Computed values

At the optB86b-vdW level, a (101)-oriented slab of MnFe₂Al₃ (about 8 Å thick ({310} on the underlying cubic axes), with In for the outermost Al) shows a WF of 4.34 eV.
At the hybrid DFT (HSE06) level, Hf substituting for Ta in TlTaF6 (space group Fm-3m) (1 in 4) (remark: doubtful: the moment doesn't fit the electron count, so bands are partly filled on this k-mesh) shows a calculated largest Eg near the Fermi energy of 4.730 eV, a calculated energy of the lowest unoccupied state relative to the highest occupied state of 0.000 eV, a net spin magnetic moment per cell of 0.750 μB and a highest spin moment of any atom of 0.152 μB.
According to TM, a neutral S vacancy (site 5 of 10) in KTaS₅ (space group No. 14) (56-atom cell, from the pure elements) (remark: doubtful: it includes the strain energy of another functional's geometry) has a ΔEf of 0.83 eV.
According to N12, a Hg dopant on a Li site in LiYW₂O₈ (space group No. 13) (1 in 4) has a net spin magnetic moment per cell of 0.934 μB and a highest spin moment of any atom of 0.269 μB.
According to DFT (r2SCAN), a neutral Cr-on-Zr antisite defect in CrTiZrN₃ (space group No. 107) (30-atom cell, from the pure elements) has a ΔEf of 2.24 eV.
At the HSEsol level, the (001) surface of CsHg₂GaTe₄ (space group No. 23) (14.1 Å film) shows a calculated electronic band gap of 2.17 eV.
At the DFT (PBEsol) level, Co₅InAl₄ (space group No. 123) shows a volume per atom of 11.9 Å3/atom.
According to DFT (LDA), AgIn (space group P21/m) has a near-Fermi-level density of states (DOS, window half-width ≈ 0.2 eV) of 0.297 states/eV per atom and a mean magnitude of the group velocity on the Fermi surface of 10.88 10⁵ m/s.